Calculated properties

Within PW6B95-D3(BJ)//ωB97X-D3(BJ), the protonolysis reaction ScBr₃(g) + HCOOH(g) → Sc(HCOO)Br₂(g) + HBr(g) (remark: the same calculation in ωB97M-V missed its lab check on transition metals' reaction enthalpies) is found to have a reaction enthalpy at 298 K of -52.9 kJ/mol. the gas-phase reaction CH3CH2CH2N(CH3)CH3 → CH3N(CH2)CH3 + C2H5 was studied in ωB97M-V//PBE0-D3(BJ) in PySCF (remark: not checked against measurements), where its reaction enthalpy at 298 K equals 332.1 kJ/mol. the gas-phase reaction Zn(C2H5)Cl → ZnHCl + C2H4 was studied in CCSD(T)//PBE0-D3(BJ) (remark: not checked against measurements), where its reaction enthalpy at 298 K equals 113.3 kJ/mol. Within CCSD(T)//PBE0-D3(BJ), the gas-phase reaction MoEt6 + H2O → MoEt5(OH) + C2H6 (remark: not checked against measurements) is found to have a reaction enthalpy at 298 K of -128.8 kJ/mol. Within optB88-vdW//PBE0-D3(BJ), the gas-phase reaction AlH2(Me-amd) → AlH2(CH3) + CH3NCNCH3 (Me-amd: N,N'-dimethylacetamidinate) (remark: not checked against measurements) is found to have a reaction enthalpy at 298 K of 253.8 kJ/mol. the gas-phase reaction InCl2(OtBu) → InCl2(OH) + Me2C=CH2 was studied in ωB97M-V//PBE0-D3(BJ) (remark: not checked against measurements), where its reaction enthalpy at 298 K equals 64.2 kJ/mol, its Gibbs energy of reaction at 298 K and 1 bar equals 8 kJ/mol, its Gibbs energy of reaction at 500 K and 1 bar equals -32 kJ/mol and its Gibbs energy of reaction at 700 K and 1 bar equals -73 kJ/mol. Within PBE0-D3(BJ)//ωB97X-D3(BJ), the gas-phase silylation reaction WO₂Cl₂ + SiH₄ → WO₂(SiH₃)Cl + HCl (remark: not checked against measurements) is found to have a reaction enthalpy at 298 K of 109.8 kJ/mol. the gas-phase oxidative addition Ru(cymene) + SiH4 → RuH(cymene)(SiH3) (cymene: p-cymene) was studied in PBE0-D3(BJ)//ωB97X-D3(BJ) (ωB97X-V for some structures) (remark: the same calculation in ωB97M-V missed its lab check on transition metals' reaction enthalpies), where its reaction enthalpy at 298 K equals -238.0 kJ/mol. Within PBE0-D3(BJ)//ωB97X-D3(BJ), the gas-phase oxidative addition Ru(C2H5)Cp(CO) + CH3CH2I → Ru(C2H5)2CpI(CO) (remark: the same calculation in ωB97M-V missed its lab check on transition metals' reaction enthalpies) is found to have a reaction enthalpy at 298 K of -38.8 kJ/mol. Within CCSD(T)//PBE0-D3(BJ), the gas-phase reaction Al(OiPr)3 + H2S → Al(OiPr)2(SH) + iPrOH (remark: not checked against measurements) is found to have a reaction enthalpy at 298 K of 28.4 kJ/mol. Within PBE0-D3(BJ), the gas-phase reaction SnCl4 + NH3 → SnCl3(NH2) + HCl (remark: not checked against measurements) is found to have a reaction enthalpy at 298 K of 68.6 kJ/mol and a reaction entropy at 298 K and 1 bar of 23 J/(mol K). the gas-phase reaction Pb(NEt2)4 → Pb(NHEt)(NEt2)3 + C2H4 was studied in r2SCAN-D4//PBE0-D3(BJ) (remark: not checked against measurements), where its reaction enthalpy at 298 K equals 80.7 kJ/mol.